Computed values

crystal & space group & theory & result & observed \\
\hline
BiSeBr & Pnma & r2SCAN+rVV10 & ρ 6.84 g/cm3; decomposition energy (negative if stable) -23 meV atom⁻¹; cohesion energy 2.88 eV atom⁻¹ & density = 6.94 g/cm³ (298 K, X-ray) \\
Co1 Ni2 O6 W1 & R3, #146 & DFT-r2SCAN & ρ 7.39 g/cm3; decomposition energy (negative if stable) 69 meV atom⁻¹; cohesion energy 5.50 eV atom⁻¹ & - \\
Cl7 Cu4 Li9 & Cmmm, #65 & optB86b-vdW & ρ 2.85 g/cm3; decomposition energy (negative if stable) 82 meV atom⁻¹; D(EF) 0.12 per eV per atom & - \\
Pt2 Sc1 Zn1 & Fm-3m, #225 & DFT-r2SCAN & ρ 13.11 g/cm3; decomposition energy (negative if stable) 62 meV atom⁻¹; cohesion energy 5.20 eV atom⁻¹; D(EF) 0.45 per eV per atom & - \\
Ga1 In1 Li1 & Pnma, #62 & DFT-r2SCAN & ρ 5.22 g/cm3; decomposition energy (negative if stable) 69 meV atom⁻¹; cohesion energy 2.49 eV atom⁻¹; D(EF) 0.21 per eV per atom & - \\
sodium hexachlorohafnate (Na2HfCl6) & P212121, #19 & r2SCAN+rVV10 & ρ 3.16 g/cm3; cohesion energy 4.06 eV atom⁻¹ & - \\
Bi2 La1 Ni2 & P4/nmm, #129 & DFT-r2SCAN & ρ 10.15 g/cm3; decomposition energy (negative if stable) 99 meV atom⁻¹; cohesion energy 3.98 eV atom⁻¹; D(EF) 0.42 per eV per atom & - \\
CaYNi2As2 & P63/mmc & DFT-r2SCAN & ρ 5.85 g/cm3; decomposition energy (negative if stable) 8 meV atom⁻¹; cohesion energy 4.59 eV atom⁻¹; D(EF) 0.33 per eV per atom & - \\
KNaLi12S7 & I4mm & r2SCAN+rVV10 & ρ 1.78 g/cm3; decomposition energy (negative if stable) 11 meV atom⁻¹; cohesion energy 3.53 eV atom⁻¹ & - \\
thorium nitride iodide (ThNI) & P4/nmm, #129 & r2SCAN+D4 & ρ 7.80 g/cm3; decomposition energy (negative if stable) -368 meV atom⁻¹ & - \\
H6 K1 Os1 Y1 & F-43m, #216 & DFT-r2SCAN & ρ 5.51 g/cm3; decomposition energy (negative if stable) -29 meV atom⁻¹ & - \\
Ta3Be2 & P4/mbm & DFT-r2SCAN & ρ 13.24 g/cm3; decomposition energy (negative if stable) -4 meV atom⁻¹; cohesion energy 6.50 eV atom⁻¹; D(EF) 0.69 per eV per atom & density = 13.27 g/cm³ (X-ray density) \\
NaLiBa2Bi2 & P-6m2 & r2SCAN+rVV10 & ρ 5.77 g/cm3; decomposition energy (negative if stable) 35 meV atom⁻¹; cohesion energy 3.02 eV atom⁻¹ & - \\
(H3O)LiSO4 & P1 & DFT-r2SCAN & ρ 1.96 g/cm3; decomposition energy (negative if stable) 16 meV atom⁻¹; cohesion energy 4.02 eV atom⁻¹ & - \\
SrLaAlO4 & I4mm & DFT-r2SCAN & ρ 5.94 g/cm3; decomposition energy (negative if stable) -10 meV atom⁻¹; cohesion energy 6.40 eV atom⁻¹ & SrLaAlO4 (tetragonal, I4/mmm): density = 5.93 g/cm³ \\
F6 Mg1 Pd1 & R-3, #148 & DFT-PBEsol & ρ 4.15 g/cm3 & density = 4.21 g/cm³ (LiSbF6 type, X-ray) \\
Hf2 N2 Se1 & P63/mmc, #194 & r2SCAN+rVV10 & ρ 10.41 g/cm3; decomposition energy (negative if stable) -125 meV atom⁻¹; cohesion energy 7.08 eV atom⁻¹ & - \\
Cl3 In1 Mg1 & Pm-3m, #221 & r2SCAN+rVV10 & ρ 3.38 g/cm3; decomposition energy (negative if stable) 24 meV atom⁻¹; cohesion energy 3.40 eV atom⁻¹ & - \\
As1 Cs1 Hf1 O5 & Pna21, #33 & DFT-r2SCAN & ρ 5.65 g/cm3; decomposition energy (negative if stable) -29 meV atom⁻¹; cohesion energy 5.53 eV atom⁻¹ & - \\
Heusler ScNi2Al & - & DFT-r2SCAN & ρ 5.80 g/cm3; decomposition energy (negative if stable) -5 meV atom⁻¹; cohesion energy 4.85 eV atom⁻¹; D(EF) 0.54 per eV per atom & - \\
lithium metathioborate (LiBS2) & I-42d, #122 & DFT-r2SCAN & ρ 2.30 g/cm3; decomposition energy (negative if stable) 3 meV atom⁻¹; cohesion energy 4.34 eV atom⁻¹ & - \\
C54 titanium disilicide & - & rev-vdW-DF2 & ρ 4.08 g/cm3; decomposition energy (negative if stable) 13 meV atom⁻¹; D(EF) 0.39 per eV per atom & density = 4.043 g/cm³ \\
In1 K2 Sb2 & C2/m, #12 & r2SCAN+rVV10 & ρ 3.66 g/cm3; decomposition energy (negative if stable) 62 meV atom⁻¹; cohesion energy 2.49 eV atom⁻¹ & - \\
Bi3 I2 O4 Tl1 & Amm2, #38 & DFT-r2SCAN & ρ 8.18 g/cm3; decomposition energy (negative if stable) 34 meV atom⁻¹; cohesion energy 3.39 eV atom⁻¹ & - \\